1. Ti3WIn2 (space group P4/mmm): PBEsol single-crystal elastic constant C33 148.8 GPa, single-crystal elastic constant C44 84.74 GPa, direction-averaged Drude plasma frequency 2.429 eV, ab-plane unscreened plasma frequency 2.709 eV, mean ρ_0 × λ over crystal directions 23.12 10⁻¹⁶ Ω m², resistivity–mean free path product in the basal plane 21.46 10⁻¹⁶ Ω m²
2. MgNiP (space group P4/nmm): HSE06 single-crystal elastic constant C33 212.1 GPa, single-crystal elastic constant C44 62.03 GPa, Poisson's ratio (Voigt–Reuss–Hill average) 0.284, polycrystalline longitudinal sound velocity 6.567 km/s, isotropic aggregate V_S 3.610 km/s, elastic Debye temperature θ_D 497.4 K
3. LaScPt2Ga2 (space group P-3m1): PBEsol single-crystal elastic constant C33 127.5 GPa, single-crystal elastic constant C44 17.58 GPa, direction-averaged Drude plasma frequency 4.104 eV, ab-plane unscreened plasma frequency 4.060 eV, c-axis unscreened plasma energy 4.190 eV, mean ρ_0 × λ over crystal directions 15.25 10⁻¹⁶ Ω m²
4. LiHgSeI (space group R3m): PBEsol single-crystal elastic constant C33 36.39 GPa, single-crystal elastic constant C44 6.10 GPa, Poisson's ratio (Voigt–Reuss–Hill average) 0.361, polycrystalline longitudinal sound velocity 2.696 km/s, isotropic aggregate V_S 1.256 km/s, elastic Debye temperature θ_D 135.5 K
5. ZrRhCuSi2 (space group I-4m2): PBEsol single-crystal elastic constant C33 302.6 GPa, single-crystal elastic constant C44 87.26 GPa, direction-averaged Drude plasma frequency 3.533 eV, ab-plane unscreened plasma frequency 3.417 eV, c-axis unscreened plasma energy 3.754 eV, mean ρ_0 × λ over crystal directions 16.36 10⁻¹⁶ Ω m²
6. InAsS4 (space group I-4): LDA single-crystal elastic constant C33 40.33 GPa, single-crystal elastic constant C44 20.79 GPa, Poisson's ratio (Voigt–Reuss–Hill average) 0.287, polycrystalline longitudinal sound velocity 3.448 km/s, isotropic aggregate V_S 1.883 km/s, elastic Debye temperature θ_D 218.1 K
7. Ti2Nb3CN4 (space group P-6m2): PBEsol single-crystal elastic constant C33 768.5 GPa, single-crystal elastic constant C44 42.13 GPa, Poisson's ratio (Voigt–Reuss–Hill average) 0.329
8. Sr4PBiO (space group I4mm): PBEsol single-crystal elastic constant C33 78.06 GPa, single-crystal elastic constant C44 25.31 GPa, Poisson's ratio (Voigt–Reuss–Hill average) 0.235, polycrystalline longitudinal sound velocity 4.040 km/s, isotropic aggregate V_S 2.377 km/s, elastic Debye temperature θ_D 256.6 K
9. RbLiZrF6 (space group P312): PBEsol single-crystal elastic constant C33 33.16 GPa, single-crystal elastic constant C44 11.71 GPa, Poisson's ratio (Voigt–Reuss–Hill average) 0.303, polycrystalline longitudinal sound velocity 3.507 km/s, isotropic aggregate V_S 1.865 km/s, elastic Debye temperature θ_D 240.4 K
10. Sn2Se3Te (space group P3m1): rev-vdW-DF2 single-crystal elastic constant C33 24.48 GPa, single-crystal elastic constant C44 8.12 GPa, Poisson's ratio (Voigt–Reuss–Hill average) 0.318
11. CaLa2InN (space group P4/mmm): HSE06 single-crystal elastic constant C33 106.6 GPa, single-crystal elastic constant C44 54.02 GPa, Poisson's ratio (Voigt–Reuss–Hill average) 0.208, polycrystalline longitudinal sound velocity 4.784 km/s, isotropic aggregate V_S 2.906 km/s, elastic Debye temperature θ_D 322.1 K
12. ReAlSn (space group I4mm): SOGGA single-crystal elastic constant C33 321.6 GPa, single-crystal elastic constant C44 159.2 GPa, Poisson's ratio (Voigt–Reuss–Hill average) 0.215, polycrystalline longitudinal sound velocity 5.611 km/s, isotropic aggregate V_S 3.382 km/s, elastic Debye temperature θ_D 440.8 K
13. cadmium gallate (space group P-42m): PBEsol single-crystal elastic constant C33 151.2 GPa, single-crystal elastic constant C44 32.09 GPa, Poisson's ratio (Voigt–Reuss–Hill average) 0.359
14. Al3P2N (space group I-4m2): LDA single-crystal elastic constant C33 138.9 GPa, single-crystal elastic constant C44 71.85 GPa, Poisson's ratio (Voigt–Reuss–Hill average) 0.273, estimated Vickers hardness (empirical correlation) 8.935 GPa, polycrystalline longitudinal sound velocity 8.380 km/s, isotropic aggregate V_S 4.680 km/s
15. K2Na2HgAs2 (space group R-3m): LDA single-crystal elastic constant C33 59.44 GPa, single-crystal elastic constant C44 1.18 GPa, Poisson's ratio (Voigt–Reuss–Hill average) 0.388, polycrystalline longitudinal sound velocity 2.818 km/s, isotropic aggregate V_S 1.206 km/s, elastic Debye temperature θ_D 129.6 K
16. HfZrNi4Al2 (space group P-6m2): PBEsol single-crystal elastic constant C33 261.3 GPa, single-crystal elastic constant C44 65.34 GPa, Poisson's ratio (Voigt–Reuss–Hill average) 0.313, polycrystalline longitudinal sound velocity 5.640 km/s, isotropic aggregate V_S 2.942 km/s, elastic Debye temperature θ_D 405.2 K
17. BaMgCO3F2 (space group P63/m): PBEsol single-crystal elastic constant C33 85.79 GPa, single-crystal elastic constant C44 37.22 GPa, Poisson's ratio (Voigt–Reuss–Hill average) 0.287, polycrystalline longitudinal sound velocity 5.024 km/s, isotropic aggregate V_S 2.747 km/s, elastic Debye temperature θ_D 395.2 K
18. MgZr2Ga (space group P4/mmm): PBEsol single-crystal elastic constant C33 125.8 GPa, single-crystal elastic constant C44 83.19 GPa, direction-averaged Drude plasma frequency 4.431 eV, ab-plane unscreened plasma frequency 4.954 eV, mean ρ_0 × λ over crystal directions 11.18 10⁻¹⁶ Ω m², resistivity–mean free path product in the basal plane 9.044 10⁻¹⁶ Ω m²
19. YCu3P2 (space group P-3m1): HSE06 single-crystal elastic constant C33 168.7 GPa, single-crystal elastic constant C44 38.78 GPa, Poisson's ratio (Voigt–Reuss–Hill average) 0.347, polycrystalline longitudinal sound velocity 5.139 km/s, isotropic aggregate V_S 2.486 km/s, elastic Debye temperature θ_D 336.6 K
20. MgMoN2 (space group P63/mmc), P = 6 GPa: PBEsol single-crystal elastic constant C33 571.7 GPa, single-crystal elastic constant C44 197.9 GPa, Poisson's ratio (Voigt–Reuss–Hill average) 0.205, polycrystalline longitudinal sound velocity 9.321 km/s, isotropic aggregate V_S 5.675 km/s, elastic Debye temperature θ_D 885.8 K
21. Sr2Ag2SeTeF2 (space group P4mm): PBE0 single-crystal elastic constant C33 64.81 GPa, single-crystal elastic constant C44 29.11 GPa, Poisson's ratio (Voigt–Reuss–Hill average) 0.290, polycrystalline longitudinal sound velocity 3.754 km/s, isotropic aggregate V_S 2.042 km/s, elastic Debye temperature θ_D 243.5 K
22. TiRuIr6 (space group P4/mmm): PBEsol single-crystal elastic constant C33 570.7 GPa, single-crystal elastic constant C44 268.4 GPa, Poisson's ratio (Voigt–Reuss–Hill average) 0.237, polycrystalline longitudinal sound velocity 5.774 km/s, isotropic aggregate V_S 3.389 km/s, elastic Debye temperature θ_D 464.1 K
23. CaNi2AgZn2 (space group P-3m1): PBEsol single-crystal elastic constant C33 75.45 GPa, single-crystal elastic constant C44 32.70 GPa, Poisson's ratio (Voigt–Reuss–Hill average) 0.307, polycrystalline longitudinal sound velocity 4.269 km/s, isotropic aggregate V_S 2.252 km/s, elastic Debye temperature θ_D 296.4 K
24. Mo4CoSi (space group I422): PBEsol single-crystal elastic constant C33 377.6 GPa, single-crystal elastic constant C44 137.3 GPa, direction-averaged Drude plasma frequency 3.005 eV, ab-plane unscreened plasma frequency 3.077 eV, c-axis unscreened plasma energy 2.856 eV, mean ρ_0 × λ over crystal directions 14.19 10⁻¹⁶ Ω m²
25. CaLaZn3In (space group P3m1): PBEsol single-crystal elastic constant C33 53.99 GPa, single-crystal elastic constant C44 27.60 GPa, Poisson's ratio (Voigt–Reuss–Hill average) 0.274, polycrystalline longitudinal sound velocity 3.763 km/s, isotropic aggregate V_S 2.100 km/s, elastic Debye temperature θ_D 244.9 K
26. ScInAl2N4 (space group R3m): GAM single-crystal elastic constant C33 434.9 GPa, single-crystal elastic constant C44 95.78 GPa, Poisson's ratio (Voigt–Reuss–Hill average) 0.273, polycrystalline longitudinal sound velocity 7.874 km/s, isotropic aggregate V_S 4.401 km/s, elastic Debye temperature θ_D 667.4 K
27. HfFeNiSi2 (space group I-4m2): HSE06 single-crystal elastic constant C33 368.5 GPa, single-crystal elastic constant C44 126.4 GPa, Poisson's ratio (Voigt–Reuss–Hill average) 0.246, polycrystalline longitudinal sound velocity 6.457 km/s, isotropic aggregate V_S 3.749 km/s, elastic Debye temperature θ_D 524.0 K
28. Mg3In2O6 (space group R3m): PBEsol single-crystal elastic constant C33 184.1 GPa, single-crystal elastic constant C44 50.03 GPa, Poisson's ratio (Voigt–Reuss–Hill average) 0.337, polycrystalline longitudinal sound velocity 6.383 km/s, isotropic aggregate V_S 3.163 km/s, elastic Debye temperature θ_D 452.1 K
29. Al2SiSe (space group I-42d): PBEsol single-crystal elastic constant C33 95.08 GPa, single-crystal elastic constant C44 39.61 GPa, Poisson's ratio (Voigt–Reuss–Hill average) 0.288, polycrystalline longitudinal sound velocity 6.043 km/s, isotropic aggregate V_S 3.300 km/s, elastic Debye temperature θ_D 383.6 K
30. CdZnSi2P4 (space group I-4): PBEsol single-crystal elastic constant C33 125.2 GPa, single-crystal elastic constant C44 61.71 GPa, Poisson's ratio (Voigt–Reuss–Hill average) 0.272, polycrystalline longitudinal sound velocity 6.317 km/s, isotropic aggregate V_S 3.537 km/s, elastic Debye temperature θ_D 433.3 K
31. Ba2P (space group I41/amd): HSE06 single-crystal elastic constant C33 20.43 GPa, single-crystal elastic constant C44 9.28 GPa, Poisson's ratio (Voigt–Reuss–Hill average) 0.258, polycrystalline longitudinal sound velocity 3.096 km/s, isotropic aggregate V_S 1.768 km/s, elastic Debye temperature θ_D 160.0 K
32. Cs2HgSiSe4 (space group I-4): PBEsol single-crystal elastic constant C33 23.61 GPa, single-crystal elastic constant C44 8.07 GPa, Poisson's ratio (Voigt–Reuss–Hill average) 0.349, polycrystalline longitudinal sound velocity 2.559 km/s, isotropic aggregate V_S 1.232 km/s, elastic Debye temperature θ_D 129.0 K